Crystal	Space group	Functional	Result
cubic C6 Co1 Mn22	Fm3̄m, cubic	r²SCAN	electrons per atom (filled shells, Mn 3d) 5.7; band centre from the Fermi level (filled shells, Mn 3d) -2.89 eV; electrons per atom (filled shells, Co 3d) 7.9; band centre from the Fermi level (filled shells, Co 3d) -2.00 eV; electrons per atom (filled shells, C 2p) 3.6; band centre from the Fermi level (filled shells, C 2p) -5.27 eV
monoclinic Pu2 Te6 Tl3 U1	C2/m, monoclinic	r2SCAN+rVV10	electrons per atom (filled shells, Tl 6s) 1.9; band centre from the valence band top (filled shells, Tl 6s) -5.21 eV; electrons per atom (filled shells, Tl 6p) 1.0; electrons per atom (filled shells, U 6d) 2.1; electrons per atom (filled shells, U 5f) 3.1; band centre from the valence band top (filled shells, U 5f) -0.30 eV
hexagonal Fe1 Hf5 Sn3	P6₃/mcm, hexagonal	r²SCAN	electrons per atom (filled shells, Sn 5p) 3.0; band centre from the Fermi level (filled shells, Sn 5p) -3.03 eV
tetragonal Cd4 Mg2 Sr1	I4/mmm, tetragonal	r²SCAN	electrons per atom (filled shells, Cd 4d) 10; band centre from the Fermi level (filled shells, Cd 4d) -9.27 eV
trigonal Cu2 Ga2 La1 Y1	P3̄m1, trigonal	r²SCAN	electrons per atom (filled shells, La 5d) 2.0; band centre from the Fermi level (filled shells, La 5d) -1.92 eV; electrons per atom (filled shells, La 4f) 0.1; band centre from the Fermi level (filled shells, La 4f) -1.22 eV; electrons per atom (filled shells, Y 4d) 2.2; band centre from the Fermi level (filled shells, Y 4d) -2.34 eV
tetragonal Mg1 Pd4 Sc5	P4/mmm, tetragonal	r²SCAN	electrons per atom (filled shells, Sc 3d) 1.8; band centre from the Fermi level (filled shells, Sc 3d) -2.13 eV; electrons per atom (filled shells, Pd 4d) 9.3; band centre from the Fermi level (filled shells, Pd 4d) -3.71 eV
monoclinic Ag1 In6 Sn3	P2₁/m, monoclinic	r²SCAN	electrons per atom (filled shells, Sn 5s) 1.5; band centre from the Fermi level (filled shells, Sn 5s) -6.84 eV; electrons per atom (filled shells, Sn 5p) 2.5; band centre from the Fermi level (filled shells, Sn 5p) -2.82 eV
triclinic C₂₆H₃₂Cl₂MnN₄O₂	P1̄, triclinic	r2SCAN+rVV10	electrons per atom (filled shells, C 2p) 2.8; band centre from the valence band top (filled shells, C 2p) -5.75 eV; electrons per atom (filled shells, O 2p) 5.1; band centre from the valence band top (filled shells, O 2p) -5.94 eV; electrons per atom (filled shells, Cl 3p) 5.7; band centre from the valence band top (filled shells, Cl 3p) -2.80 eV
tetragonal Li4 Pb1 Tl3	I4/mmm, tetragonal	r²SCAN	electrons per atom (filled shells, Tl 6s) 1.5; band centre from the Fermi level (filled shells, Tl 6s) -6.39 eV; electrons per atom (filled shells, Tl 6p) 2.2; band centre from the Fermi level (filled shells, Tl 6p) -2.23 eV; electrons per atom (filled shells, Pb 6s) 1.6; band centre from the Fermi level (filled shells, Pb 6s) -8.44 eV
trigonal F6 Hg1 La1 Na1	P3, trigonal	r²SCAN	electrons per atom (filled shells, F 2p) 5.6; band centre from the valence band top (filled shells, F 2p) -1.38 eV
monoclinic Na₂GeO₂(OH)₂·5H₂O	P2₁, monoclinic	r2SCAN+rVV10	electrons per atom (filled shells, H 1s) 0.4; band centre from the valence band top (filled shells, H 1s) -6.00 eV
monoclinic As1 Cu1 O6 Zn2	C2/c, monoclinic	r²SCAN	electrons per atom (filled shells, As 4p) 1.1; band centre from the valence band top (filled shells, As 4p) -6.14 eV; electrons per atom (filled shells, O 2p) 5.1; band centre from the valence band top (filled shells, O 2p) -3.42 eV